Computed values

Calculations on MnScLaGe2 (I-4m2, No. 119) with DFT-r2SCAN yield a shear modulus μ of 55.7 GPa, an E of 135 GPa, a Poisson's ratio ν of 0.21, a density of 5.85 g/cc, an incompressibility K of 77.0 GPa and a universal elastic anisotropy index of 0.05.
With DFT-r2SCAN, we obtain for Sc5SbAs4 (I4/m) a shear modulus μ of 54.9 GPa, an E of 136 GPa, a Poisson's ratio ν of 0.24, a density of 4.99 g/cc, an incompressibility K of 86.3 GPa and a universal elastic anisotropy index of 0.47.
Calculations on Ir3RuTi4 (Fmmm, No. 69) with DFT-r2SCAN yield a shear modulus μ of 89.6 GPa, an E of 239 GPa, a Poisson's ratio ν of 0.33, a density of 12.2 g/cc, an incompressibility K of 238 GPa and a universal elastic anisotropy index of 0.22.
With r2SCAN+U, we obtain for Ce(HCO2)3 (R3m, No. 160) a shear modulus μ of 29.6 GPa, an E of 78.7 GPa, a Poisson's ratio ν of 0.33, a density of 3.36 g/cc, an incompressibility K of 77.9 GPa and a universal elastic anisotropy index of 0.48.
Calculations on NbCoTe5 (Cmcm, No. 63) with r2SCAN+rVV10 yield a shear modulus μ of 21.2 GPa, an E of 54.4 GPa, a Poisson's ratio ν of 0.28, a density of 7.21 g/cc, an incompressibility K of 37.3 GPa and a universal elastic anisotropy index of 3.9.
Calculations on HfSc3C2Se2 (P3m1, No. 156) with DFT-r2SCAN yield a shear modulus μ of 97.8 GPa, an E of 236 GPa, a Poisson's ratio ν of 0.21, a density of 6.34 g/cc, an incompressibility K of 134 GPa and a universal elastic anisotropy index of 0.00.
With DFT-r2SCAN, we obtain for Sr2Ir2Zn (Immm) a shear modulus μ of 33.9 GPa, an E of 89.2 GPa, a Poisson's ratio ν of 0.32, a density of 9.12 g/cc, an incompressibility K of 76.1 GPa and a universal elastic anisotropy index of 0.58.
With r2SCAN+rVV10, we obtain for CuSnN2H12O6 (P-1, No. 2) a shear modulus μ of 17.4 GPa, an E of 45.8 GPa, a Poisson's ratio ν of 0.32, a density of 3.18 g/cc, an incompressibility K of 40.5 GPa and a universal elastic anisotropy index of 3.2.
With DFT-r2SCAN, we obtain for AlRhSc2 (P4/mmm, No. 123) a shear modulus μ of 39.6 GPa, an E of 106 GPa, a Poisson's ratio ν of 0.33, a density of 5.08 g/cc, an incompressibility K of 104 GPa and a universal elastic anisotropy index of 3.0.
Calculations on C13H18N2OS (Cc, No. 9) with r2SCAN+rVV10 yield a shear modulus μ of 5.1 GPa, an E of 13.3 GPa, a Poisson's ratio ν of 0.31, a density of 1.36 g/cc, an incompressibility K of 11.6 GPa and a universal elastic anisotropy index of 1.8.
With DFT-r2SCAN, we obtain for Fe2SrOSe2 (Pmmn, No. 59) a shear modulus μ of 26.3 GPa, an E of 67.5 GPa, a Poisson's ratio ν of 0.28, a density of 4.98 g/cc, an incompressibility K of 52.1 GPa and a universal elastic anisotropy index of 0.08.
Calculations on La2Pd4AlSi3 (P-4m2) with DFT-r2SCAN yield a shear modulus μ of 46.0 GPa, an E of 123 GPa, a Poisson's ratio ν of 0.34, a density of 7.27 g/cc, an incompressibility K of 124 GPa and a universal elastic anisotropy index of 0.67.
Calculations on sanguite (CuKCl3) with r2SCAN+rVV10 yield a shear modulus μ of 11.2 GPa, an E of 28.6 GPa, a Poisson's ratio ν of 0.28, a density of 2.85 g/cc, an incompressibility K of 19.9 GPa and a universal elastic anisotropy index of 0.79. Experimentally, it has a density of 2.86 g/cm³ (monoclinic).
Calculations on In8IrLa2 (P4/mmm, No. 123) with DFT-r2SCAN yield a shear modulus μ of 37.7 GPa, an E of 95.3 GPa, a Poisson's ratio ν of 0.26, a density of 8.31 g/cc, an incompressibility K of 67.3 GPa and a universal elastic anisotropy index of 0.02.
With DFT-r2SCAN, we obtain for AlZn2Ni9 (P4/mmm, No. 123) a shear modulus μ of 84.5 GPa, an E of 222 GPa, a Poisson's ratio ν of 0.31, a density of 8.63 g/cc, an incompressibility K of 196 GPa and a universal elastic anisotropy index of 1.8.
Calculations on FeAlF6 (R-3) with r2SCAN+U yield a shear modulus μ of 50.4 GPa, an E of 102 GPa, a Poisson's ratio ν of 0.01, a density of 3.51 g/cc, an incompressibility K of 28.3 GPa and a universal elastic anisotropy index of 2.8.
With DFT-r2SCAN, we obtain for La3RhPdPtSn3 (P-6) a shear modulus μ of 44.8 GPa, an E of 116 GPa, a Poisson's ratio ν of 0.30, a density of 9.18 g/cc, an incompressibility K of 95.8 GPa and a universal elastic anisotropy index of 0.09.
With r2SCAN+rVV10, we obtain for BaCuBi3 (Pmn21) a shear modulus μ of 9.6 GPa, an E of 27.0 GPa, a Poisson's ratio ν of 0.41, a density of 9.09 g/cc, an incompressibility K of 48.9 GPa and a universal elastic anisotropy index of 1.0.
With DFT-r2SCAN, we obtain for Ir2RhTi3 (Cmmm, No. 65) a shear modulus μ of 78.1 GPa, an E of 211 GPa, a Poisson's ratio ν of 0.35, a density of 11.8 g/cc, an incompressibility K of 232 GPa and a universal elastic anisotropy index of 0.29.
With DFT-r2SCAN, we obtain for Bi2NdO4I (P4/mmm, No. 123) a shear modulus μ of 37.8 GPa, an E of 95.9 GPa, a Poisson's ratio ν of 0.27, a density of 8.11 g/cc, an incompressibility K of 62.5 GPa and a universal elastic anisotropy index of 1.3.
Calculations on AuNa2Sb (Cmcm, No. 63) with r2SCAN+rVV10 yield a shear modulus μ of 16.3 GPa, an E of 41.4 GPa, a Poisson's ratio ν of 0.27, a density of 6.03 g/cc, an incompressibility K of 29.6 GPa and a universal elastic anisotropy index of 1.5.
With DFT-r2SCAN, we obtain for In3Zr2 (P4/m, No. 83) a shear modulus μ of 54.5 GPa, an E of 137 GPa, a Poisson's ratio ν of 0.26, a density of 7.90 g/cc, an incompressibility K of 93.6 GPa and a universal elastic anisotropy index of 0.36.
Calculations on BaCaTe2 (P63/mmc) with r2SCAN+rVV10 yield a shear modulus μ of 20.6 GPa, an E of 51.9 GPa, a Poisson's ratio ν of 0.26, a density of 4.84 g/cc, an incompressibility K of 35.9 GPa and a universal elastic anisotropy index of 0.21.
Calculations on PdNi4V (F-43m, No. 216) with DFT-r2SCAN yield a shear modulus μ of 108 GPa, an E of 278 GPa, a Poisson's ratio ν of 0.28, a density of 9.32 g/cc, an incompressibility K of 213 GPa and a universal elastic anisotropy index of 0.05.